First-principles data

According to r2SCAN+rVV10//rev-vdW-DF2, CH2CCHCCH adsorbed on the Mo (321) facet (remark: the same calculation in rev-vdW-DF2 missed its lab check) has a chemisorption or physisorption energy (negative if bound) of -6.42 eV and a formation energy (reference species: CH4(g), H2(g)) of 3.92 eV.
According to ωB97M-V//PBE0-D3(BJ), the gas-phase reaction Al(CH3)2I → Al(CH3) + CH3I (remark: not checked against measurements) has a reaction enthalpy Δ_rH at T = 298 K of 311.7 kJ mol⁻¹.
At the a collision-limit estimate on CCSD(T)//PBE0-D3(BJ) level, the gas-phase reaction W(O)H4 → W(O)H3 + H (remark: not checked against measurements) shows a common logarithm of an upper bound on the high-pressure-limit rate constant in s⁻¹ at 200 °C of -12.8, a common logarithm of an upper bound on the high-pressure-limit rate constant in s⁻¹ at 300 °C of -7.6 and a common logarithm of an upper bound on the high-pressure-limit rate constant in s⁻¹ at 400 °C of -3.9.
According to a collision-limit estimate on r2SCAN-D4//PBE0-D3(BJ), the gas-phase reaction [Hf(vinyl)4]2 → 2 Hf(vinyl)4 (remark: not checked against measurements; at the collision or kT/h limit) has a common logarithm of an upper bound on the high-pressure-limit rate constant in s⁻¹ at 200 °C of 13.0.
At the LAK level, PdCd (space group P4/mmm, no. 123) (r2SCAN structure) shows a ballistic-limit conductance per cross-sectional area, current crossing the (001) plane of 0.807 ×10¹⁵ S/m², a ballistic-limit conductance per cross-sectional area, current crossing the (100) plane of 0.619 ×10¹⁵ S/m², a ballistic-limit conductance per cross-sectional area, current crossing the (110) plane of 0.529 ×10¹⁵ S/m², a ballistic-limit conductance per cross-sectional area, current crossing the (101) plane of 0.645 ×10¹⁵ S/m² and a ballistic-limit conductance per cross-sectional area, current crossing the (111) plane of 0.623 ×10¹⁵ S/m².
According to r2SCAN with half a core hole, an O atom (of a hydroxyl; neighbours Ga at 1.94 Å (which has 5 O), In at 2.18 Å (6 O), In at 2.54 Å (6 O); H at 1.022 Å; 1.02 Å from the defect) at interstitial H (charge +1; as a hydroxyl; nearest metals Ga at 2.4 Å, Ga at 2.5 Å, In at 2.5 Å, In at 2.6 Å and Ga at 3.1 Å) in amorphous In-Ga oxide (In:Ga = 1:1) (remark: such values missed their lab check; a learned potential made the glass) has an O K-edge XANES onset shift (same atom, with defect minus without) of 1.98 eV and an O K-edge absorption centroid shift relative to the same atom without the defect of 1.65 eV.
According to optB88-vdW//rev-vdW-DF2, Ti-covered Ti5Si3(0001) surface with Si/Ti termination (atomic Ti adlayer) (1.44 nm² cell) (remark: not checked against measurements; lies above a mixture of thinner and denser layers in rev-vdW-DF2; its magnetic state may differ from rev-vdW-DF2's; the program warned about an electronic state) has a mean formation energy per adsorbate at 12.5 per nm², against Ti(s) of 0.10 eV.
At the r2SCAN+rVV10 level, a 3-atom Sb cluster on monolayer MoS2 (lowest flat-lying form) shows a minimum Sb-Sb interatomic distance in the cluster of 2.71 Å, a d_min to surface S of 3.40 Å, a total Bader charge of the cluster of 0.20 e, a net spin magnetisation of the cluster by Hirshfeld partitioning of 0.7 μ_B and a cluster adhesion energy referenced to the unrelaxed gas-phase cluster in its supported shape (positive means bound) of 0.65 eV.
According to HSE06 on r2SCAN geometries, shear displacement of 1/2[1-10] across the (111) slip plane in zinc sulphide (ZnS) (space group F-43m, no. 216) (in the shuffle set, under 3% compressive strain along the plane's normal, counting the work against that constant stress) (remark: not checked against measurements) has an unstable stacking-fault energy, relaxed only along the normal of 962 mJ/m².
At the HSE06 ΔSCF on r2SCAN+rVV10 geometries level, a surface O atom (bonded to 2 Hf, and to Si of the adsorbate; 0.1 Å above the adsorbate-free surface's top heavy atom) beside reacted SiH4 (split into SiH3 (on O) and H (on Hf)) on HfO2(-111) (monoclinic, clean surface) (coverage 0.76 per nm²) (remark: its lab check passed, but had no case like this; other products may be lower) shows an E_B(O 1s) (adsorbate-free surface E_vac = 0, calibrated to one experimental line) of 535.88 eV and a binding energy offset of the oxygen 1s photoemission peak from the substrate's own peak of 0.40 eV.
At the r2SCAN with semicore states level, an In atom (bonded to 5 O at 2.10 to 2.20 Å) in amorphous InGaZnO4 (defect-free, quenched sample 1) (remark: such values missed their lab check, which had only other elements; a learned potential made the glass; the sign means little, as η is near 1) shows a ¹¹⁵In quadrupole coupling C_Q (eQV_zz/h) of -175 MHz.
At the rev-vdW-DF2//r2SCAN+rVV10 level, the reaction O-H* + MoCp2H2 → O-MoH2(C5H5)* + CpH (MoCp2H2 = bis(cyclopentadienyl)dihydridomolybdenum) at a full inhibitor layer of acetylacetone (enol) (bound by Hacac + OH* → C5H7O2* + H2O; 3.6 per nm²), less one molecule per cell, on amorphous Al2O3 with 7.2 OH/nm² (1.11 nm² cell) (remark: not checked against measurements; one patch of a glass that a learned potential made; the separated products may be too high; the slab has a lower form) shows a net reaction energy with reactants and products at infinite separation of 1.50 eV.
According to B2GP-PLYP-D3(BJ)//ωB97X-D3(BJ), the gas-phase ion-pair formation e⁻ + Al(nPr)Cl → Al(nPr)⁺ + Cl⁻ + e⁻ (remark: not checked against measurements) has a thermodynamic energy threshold E_thr at 0 K of 7.45 eV.
According to r2SCAN+rVV10, O-vacancy defect near the interface of an amorphous ZrO2 film on amorphous Al2O3 (0.1 Å into the amorphous Al2O3 from interface 1, total charge 0, reaction: the O vacancy + H2 → 2 H on its cations) (remark: one path at one site in one model; the start was held apart, and is no minimum; the H2 is bound to the site; a doubtful saddle; no saddle lies above both ends; not checked against measurements) has a forward activation energy of 0.00 eV.
At the LAK on r2SCAN geometries level, an O atom (bonded to 3 Ga; 3.32 Å from the defect) at interstitial H (charge +1; as a hydroxyl; nearest metals Ga at 2.4 Å, Ga at 2.5 Å, In at 2.5 Å, Ga at 2.8 Å and Ga at 2.9 Å) in amorphous In-Ga oxide (In:Ga = 1:5) (remark: such values missed their lab check; a learned potential made the glass) shows a nuclear quadrupole coupling constant C_Q of ¹⁷O of 3.73 MHz.
At the LDA level, cubic (zinc blende) Al0.75Sc0.25N with 8.33% cation substitution by Hf and 8.33% anion substitution by C (stress-free, one quasi-random Al32Sc12Hf4C4N44 cell) (remark: not checked against measurements) shows an E − E_wz of 133.3 meV per formula unit.